Computed values

Ga₂RaPo₄ (I422) by r2SCAN+rVV10 → nearest-neighbour bond length d(Ga–Po) 2.74 Å, nearest-neighbour bond length d(Ra–Po) 3.71 Å
Ag₂SbTeSe₄ (C2/c) by r2SCAN → volume per atom 24.3 Å³/atom
C₆H₁₄Ge₃N₂O₆ (P2₁2₁2) by r2SCAN + spin-orbit coupling → r²SCAN bandgap including SOC 4.39 eV
Sn₂PtRh₃ (Pmc2₁) by r2SCAN → intraband plasma frequency 2.77 eV, square root of the mean-square Fermi velocity 2.89 ×10⁵ m/s, λ × ρ0 21.1 ×10⁻¹⁶ Ω m², lowest Drude plasma frequency 2.41 eV, largest principal plasma frequency 3.30 eV, resistivity scaling figure of merit ρλ for the best axis 15.5 ×10⁻¹⁶ Ω m²
CrCs₂IF₆ (I4/mmm) by r2SCAN+U → Cs 5p PDOS per atom integrated over occupied states 6.0, VBM-referenced center of mass of the occupied Cs 5p partial DOS -7.18 eV, Cr 3d PDOS per atom integrated over occupied states 3.9, VBM-referenced center of mass of the occupied Cr 3d partial DOS -2.21 eV, I 5p PDOS per atom integrated over occupied states 4.3, VBM-referenced center of mass of the occupied I 5p partial DOS -1.59 eV
Y2Rh5Zn2Sb (P4/mbm) by r2SCAN → Re(ε) at 633 nm -2.8, imaginary permittivity ε″ at 633 nm 20
Mn₂TlSbCl₈ (C2/m) by r2SCAN+U+rVV10 → electron effective mass mn* (density of states) 1.1 m0, electron effective density of states (Nc) at room temperature 3e+19 cm⁻³, energy separation to the next conduction band of the same spin 0.13 eV, hole effective mass 2.1 m0, density of states effective mass of holes 2.3 m0, effective density of states at the valence band edge at room temperature 8.9e+19 cm⁻³
Y₂O₅C (Cmcm) by r2SCAN → electron effective mass mn* (density of states) 1.9 m0, electron effective density of states (Nc) at room temperature 6.8e+19 cm⁻³, spacing of the two lowest CBs 0.00 eV, hole effective mass 1.7 m0, density of states effective mass of holes 2.9 m0, effective density of states at the valence band edge at room temperature 1.3e+20 cm⁻³
KAgAlF6 (C2) by r2SCAN → average Bader charge of K 0.92 e, average Bader charge of Ag 1.27 e, average Bader charge of Al 2.63 e, average Bader charge of F -0.80 e
TlCuInF6 (Imma) by r2SCAN → effective hole mass along the crystallographic c axis 2.0 m0, mh* (∥ b) 3.7 m0
Y2In (P63/mmc) by r2SCAN → Re(ε) at 633 nm 0.26, imaginary permittivity ε″ at 633 nm 15
SrBaSeF₂ (P4mm) by HSE06 → calculated minimum direct band gap 3.46 eV, calculated fundamental gap including spin–orbit effects 3.31 eV, calculated smallest direct gap including spin–orbit coupling (SOC) 3.31 eV
Zr₄Hf₃MgN₈ (R3̄m) by r2SCAN → unscreened intraband plasma energy 6.04 eV, smallest principal value of unscreened ħω_p 5.56 eV, energy of the lowest-lying plasmon 2.86 eV, extent of the optically clear region above the plasmon energy 0.10 eV, −ε′/ε″ (633 nm) 3.8, solar absorptivity of the opaque material 23 %
C₃H₆Cl₉N₇OP₆ (P1̄) by r2SCAN+rVV10 → O 2p PDOS per atom integrated over occupied states 4.7, VBM-referenced center of mass of the occupied O 2p partial DOS -3.98 eV, N 2p PDOS per atom integrated over occupied states 4.3, VBM-referenced center of mass of the occupied N 2p partial DOS -3.01 eV, Cl 3p PDOS per atom integrated over occupied states 5.2, VBM-referenced center of mass of the occupied Cl 3p partial DOS -2.78 eV
ThCaK₂Se₄ (P2/m) by r2SCAN + spin-orbit coupling → energy separation between the VBM and the split-off band 0.30 eV, energy separation of the spin-split valence bands 0.00 meV, valence-band spin-splitting coefficient α 0.00 eV Å, spin-orbit-induced spin splitting in the conduction band 0.00 meV, coefficient α of the linear-in-k spin splitting in the conduction band 0.00 eV Å
MnCoO₃ (C2/m) by r2SCAN+U → me* along b 1.5 m0, electron m* at 3° relative to the a axis 1.9 m0, me* (3° from c*) 3.4 m0